Calculated properties

## GaSb (F-43m), slip by 1/6[11-2] on (111), in the glide set
r²SCAN results
remark: not checked against measurements
unstable stacking fault energy (relaxed only along the normal): 1115 mJ/m²
fraction of the slip at the energy's maximum (relaxed only along the normal): 0.5
greatest restoring stress (relaxed only along the normal): 14.99 GPa
fault energy after the whole slip (relaxed only along the normal): 52.6 mJ/m²

## hexagonal Mg (P63/mmc), slip by 1/3[1-100] on the (0001) plane
r²SCAN results
remark: not checked against measurements
unstable stacking fault energy (relaxed only along the normal): 113 mJ/m²
fraction of the slip at the energy's maximum (relaxed only along the normal): 0.55
greatest restoring stress (relaxed only along the normal): 1.75 GPa
fault energy after the whole slip (relaxed only along the normal): 52.0 mJ/m²

## NbC (Fm-3m), slip by 1/2[110] on (001)
LDA on r2SCAN geometries results
remark: not checked against measurements
unstable stacking fault energy (relaxed only along the normal): 2525 mJ/m²

## cubic nickel silicide NiSi2 (Fm-3m), slip by 1/2[1-10] on the (111) plane, slip between atomic layers 1.55 Å apart, 3% compression along the plane normal, energies as enthalpies at fixed normal stress
PBEsol on r2SCAN geometries results
remark: not checked against measurements
unstable stacking fault energy (also relaxed sideways): 1214 mJ/m²

## GaAs (F-43m), slip by 1/2[1-10] on (111), in the shuffle set, under 2% compressive biaxial strain in the plane
HSE06 on r2SCAN geometries results
remark: not checked against measurements
unstable stacking fault energy (relaxed only along the normal): 1305 mJ/m²

## tetragonal niobium phosphide NbP (I41md), [100](010) slip, d = 1.67 Å between the atomic planes on either side of the cut
PBEsol on r2SCAN geometries results
remark: not checked against measurements
unstable stacking fault energy (also relaxed sideways): 2299 mJ/m²

## cubic aluminum nitride AlN (F-43m), slip by 1/2[1-10] on the (110) plane
LDA on r2SCAN geometries results
remark: not checked against measurements
unstable stacking fault energy (relaxed only along the normal): 3262 mJ/m²

## cubic zinc sulfide ZnS (F-43m), slip by 1/2[1-10] on the (111) plane, shuffle-set slip, 10×10²⁰ conduction electrons per cubic centimeter
PBEsol on r2SCAN geometries results
remark: not checked against measurements
unstable stacking fault energy (also relaxed sideways): 638 mJ/m²

## TiGe2 (Fddd), slip by [010] on (101), between atomic planes 1.03 Å apart, axes b < a < c
RPBE on r2SCAN geometries results
remark: not checked against measurements
unstable stacking fault energy (also relaxed sideways): 1455 mJ/m²

## cubic Co-Al compound CoAl (Pm-3m), [001](110) slip
LDA on r2SCAN geometries results
remark: not checked against measurements
unstable stacking fault energy (relaxed only along the normal): 2041 mJ/m²

## hexagonal Ru (P63/mmc), slip by 1/3[-12-10] on the (10-10) plane, ε⊥ = +3% (tension positive), energies as enthalpies at the resulting constant normal stress
LDA on r2SCAN geometries results
remark: not checked against measurements
unstable stacking fault energy (also relaxed sideways): 963 mJ/m²

## cubic C (Fd-3m), slip by 1/6[11-2] on the (111) plane, glide set, εxx = εyy = +2% with z along the slip-plane normal
LDA on r2SCAN geometries results
remark: not checked against measurements
unstable stacking fault energy (relaxed only along the normal): 5167 mJ/m²
fault energy after the whole slip (relaxed only along the normal): 385 mJ/m²

## cubic zinc selenide ZnSe (F-43m), slip by 1/2[1-10] on the (111) plane, shuffle plane, p-type with a carrier density of 10×10²⁰ cm⁻³
HSE06 on r2SCAN geometries results
remark: not checked against measurements
unstable stacking fault energy (relaxed only along the normal): 793 mJ/m²

## cubic lead sulfide PbS (Fm-3m), slip by 1/2[1-10] on the (110) plane
HSE06 on r2SCAN geometries results
remark: not checked against measurements; the crystal is soft or unstable, so it depends on the cell's height
unstable stacking fault energy (relaxed only along the normal): 310 mJ/m²

## cubic Cu-Be compound CuBe (Pm-3m), [001](110) slip
RPBE on r2SCAN geometries results
remark: not checked against measurements; the true top may lie between two points
unstable stacking fault energy (also relaxed sideways): 648 mJ/m²

## SnO2 (P42/mnm), slip by [10-1] on (101), between atomic planes 1.03 Å apart
PBEsol on r2SCAN geometries results
remark: not checked against measurements
unstable stacking fault energy (also relaxed sideways): 2899 mJ/m²

## orthorhombic iridium silicide IrSi (Pnma), [001](010) slip, interplanar spacing at the slip plane 1.63 Å, lattice parameters b < a < c
RPBE on r2SCAN geometries results
remark: not checked against measurements
unstable stacking fault energy (relaxed only along the normal): 1449 mJ/m²

## orthorhombic titanium silicide TiSi2 (Fddd), slip by 1/2[01-1] on the (011) plane, interplanar spacing at the slip plane 2.08 Å, lattice parameters b < a < c
PBEsol on r2SCAN geometries results
remark: not checked against measurements
unstable stacking fault energy (relaxed only along the normal): 2196 mJ/m²

## tetragonal molybdenum silicide MoSi2 (I4/mmm), [100](010) slip, d = 1.60 Å between the atomic planes on either side of the cut
PBEsol on r2SCAN geometries results
remark: not checked against measurements
unstable stacking fault energy (relaxed only along the normal): 2425 mJ/m²

## hexagonal Ti (P63/mmc), slip by 1/3[2-1-10] on the (0001) plane
LDA on r2SCAN geometries results
remark: not checked against measurements
unstable stacking fault energy (relaxed only along the normal): 467 mJ/m²

## PtAl2 (Fm-3m), slip by 1/2[110] on (001), between atomic planes 1.48 Å apart
r²SCAN results
remark: not checked against measurements
unstable stacking fault energy (relaxed only along the normal): 2076 mJ/m²
fraction of the slip at the energy's maximum (relaxed only along the normal): 0.5
greatest restoring stress (relaxed only along the normal): 14.49 GPa

## hexagonal Be (P63/mmc), slip by 1/3[2-1-10] on the (0001) plane
LDA on r2SCAN geometries results
remark: not checked against measurements
unstable stacking fault energy (also relaxed sideways): 856 mJ/m²

## hexagonal SiC (P63mc), slip by 1/3[1-100] on the (0001) plane, polytype 6H, slip plane belonging to the glide set
HSE06 on r2SCAN geometries results
remark: not checked against measurements
unstable stacking fault energy (relaxed only along the normal): 3178 mJ/m²
fault energy after the whole slip (relaxed only along the normal): 2.0 mJ/m²

## hexagonal Re (P63/mmc), slip by 1/3[2-1-10] on the (0001) plane
PBEsol on r2SCAN geometries results
remark: not checked against measurements
unstable stacking fault energy (also relaxed sideways): 732 mJ/m²

## cubic Rh-Al compound RhAl (Pm-3m), [001](110) slip, 2% biaxial tensile strain in the plane
RPBE on r2SCAN geometries results
remark: not checked against measurements; the true top may lie between two points
unstable stacking fault energy (also relaxed sideways): 774 mJ/m²

## cubic cobalt silicide CoSi2 (Fm-3m), slip by 1/2[1-10] on the (111) plane, interlayer gap 1.52 Å at the cut, pre-stretched by 3% along the slip-plane normal, stress held constant and its work counted
RPBE on r2SCAN geometries results
remark: not checked against measurements
unstable stacking fault energy (also relaxed sideways): 1425 mJ/m²

## cubic BAs (F-43m), slip by 1/6[11-2] on the (111) plane, glide set, εzz = −3% with z normal to the slip plane, energies as enthalpies at the resulting constant σzz
HSE06 on r2SCAN geometries results
remark: not checked against measurements
unstable stacking fault energy (relaxed only along the normal): 2826 mJ/m²
fault energy after the whole slip (relaxed only along the normal): 109 mJ/m²

## cubic indium arsenide InAs (F-43m), slip by 1/6[11-2] on the (111) plane, glide set, electron-doped to 2×10²⁰ e⁻/cm³
HSE06 on r2SCAN geometries results
remark: not checked against measurements; the cell has little or no gap
unstable stacking fault energy (relaxed only along the normal): 1051 mJ/m²
fault energy after the whole slip (relaxed only along the normal): 29.8 mJ/m²

## cubic Ni-Ga compound NiGa (Pm-3m), slip by 1/2[11-1] on the (112) plane
LDA on r2SCAN geometries results
remark: not checked against measurements; the energy rises all the way to the end
unstable stacking fault energy (relaxed only along the normal): 735 mJ/m²

## cubic zirconium nitride ZrN (Fm-3m), slip by 1/2[110] on the (001) plane
r²SCAN results
remark: not checked against measurements
unstable stacking fault energy (relaxed only along the normal): 2595 mJ/m²
fraction of the slip at the energy's maximum (relaxed only along the normal): 0.5
greatest restoring stress (relaxed only along the normal): 30.20 GPa

## Si (Fd-3m), slip by 1/2[1-10] on (111), in the shuffle set, under 2% tensile biaxial strain in the plane
r²SCAN results
remark: not checked against measurements
unstable stacking fault energy (also relaxed sideways): 1825 mJ/m²
fraction of the slip at the energy's maximum (also relaxed sideways): 0.5

## cubic Cu-Au compound Cu3Au (Pm-3m), slip by 1/6[11-2] on the (111) plane, d = 2.16 Å between the atomic planes on either side of the cut
RPBE on r2SCAN geometries results
remark: not checked against measurements
unstable stacking fault energy (relaxed only along the normal): 157 mJ/m²
fault energy after the whole slip (relaxed only along the normal): 128 mJ/m²